Simulation summary

We ran optB88-vdW//r2SCAN+rVV10 on the reaction HfCpCl3 → Hf(C5H5)Cl2* + Cl* (HfCpCl3 = trichloro(cyclopentadienyl)hafnium) on OH-terminated amorphous TiO2 (4.1 OH nm⁻²) (1.46 nm² surface unit cell) (remark: r2SCAN+rVV10 missed its lab check on barriers; one patch of a glass that a learned potential made; the saddle may be that of another motion) and found that its E_TS − E_IS, with the adsorbed state as initial state (IS) is 0.34 eV and its apparent barrier (transition state vs. separated reactants) is -1.37 eV. When the etch step (*Si)CF3 + HF(g) → *SiF + CHF3(g) (HF breaking the last C-Si back bond; once the site has reacted with 2 F2; C in place of the reacting Si atom) on F-terminated Si(100)-(2×1) (one F per dimer atom) (1.18 nm² supercell) is calculated with r2SCAN+rVV10 (remark: this method missed its lab check on barriers), the E(TS) − E(adsorbed reactants) is 1.93 eV, the E(TS) − E(separated reactants) is 1.54 eV and the overall E_a (max. rise from any state to a later one, incl. desorption) is 1.93 eV. When the reaction SiMe3(NMe2) → C5H14NSi* + H* (by C-H scission, on the surface's metal atoms; SiMe3(NMe2) = (dimethylamino)trimethylsilane) on Mo(110), with half a layer of O in threefold hollows (2×1) (1.12 nm² cell) is calculated with RPBE//r2SCAN+rVV10 (remark: r2SCAN+rVV10 missed its lab check on barriers), the E_TS − E_IS, with the adsorbed state as initial state (IS) is 0.02 eV and the apparent barrier (transition state vs. separated reactants) is 0.87 eV. We ran r2SCAN on r2SCAN+rVV10 geometries on the reaction Si-CH3 + NH3 → Si-NH2 + CH4 of one molecule with one Si-CH3 bond in methyl-terminated OSG (SiCOH) with Me/Si ≈ 0.33 (Si30C10O55H30 cell) (at the bond with the lowest TS energy found) (remark: barely checked against measurements; the glass is a bond-switching model; probably about 0.2 eV too low, to judge by coupled cluster on molecules) and found that its E_a (from the molecule's lowest state next to the bond) is 1.87 eV. When the reaction O-H* + HfCp(OMe)3 → O-Hf(C5H5)(OMe)2* + MeOH (HfCp(OMe)3 = (cyclopentadienyl)trimethoxohafnium) on amorphous SiO2 with 4.1 OH per nm² (1.45 nm² cell) is calculated with optB88-vdW//r2SCAN+rVV10 (remark: r2SCAN+rVV10 missed its lab check on barriers; one patch of a glass that a learned potential made; the slab has a lower form), the E_TS − E_IS, with the adsorbed state as initial state (IS) is 0.40 eV and the apparent barrier (transition state vs. separated reactants) is -1.27 eV. We ran HSE06-D3(BJ)//r2SCAN+rVV10 on the reaction GeH4 → GeH3* + H* (with the H going to the surface's O) on amorphous HfO2 with 6.7 OH per nm² (1.19 nm² cell) (remark: r2SCAN+rVV10 missed its lab check on barriers; one patch of a glass that a learned potential made; other bonds change too) and found that its E_TS − E_IS, with the adsorbed state as initial state (IS) is 0.92 eV and its apparent barrier (transition state vs. separated reactants) is 0.40 eV. We ran optB88-vdW//r2SCAN+rVV10 on the reaction [C4H7O]* + Mo(cht)(CO)3 → [C4H7O]Mo(cht)(CO)2* + CO (Mo(cht)(CO)3 = tricarbonyl(cycloheptatriene)molybdenum) at a full inhibitor layer of butanal (bound by butanal → C4H7O* + ½ H2; 5.6 per nm²) on clean TiN(100) (1.78 nm² surface unit cell) (remark: not checked against measurements; a spectator ligand has slipped on or left its metal; its electronic state is in doubt) and found that its E_TS − E_IS, with the adsorbed state as initial state (IS) is 3.13 eV. When the reaction O-H* + MoOF4 → O-MoOF3* + HF on amorphous WO3, OH coverage 4.1 nm⁻² (native WOx model) (1.46 nm² surface unit cell) is calculated with HSE06-D3(BJ)//r2SCAN+rVV10 (remark: r2SCAN+rVV10 missed its lab check on barriers; an unconfirmed saddle; one patch of a glass that a learned potential made), the E_TS − E_IS, with the adsorbed state as initial state (IS) is 0.46 eV and the apparent barrier (transition state vs. separated reactants) is -0.54 eV.